Simulation summary

CaPd2Al [Pmmn, #59] / PBEsol / heat of formation -0.74 eV/atom
LaCuAuGaGe [Imm2], 3 + 3 superlattice / HSE06 / heat of formation -0.64 eV/atom
MoPdCo2Ge2 [P4mm, #99] / PET-OMat-S (machine-learned potential) / heat of formation -0.15 eV/atom
AgHgAlGaO4 [P3m1, #156], 1 + 1 superlattice / HSE06 (remark: doubtful: it includes the strain energy of another functional's geometry) / heat of formation -1.59 eV/atom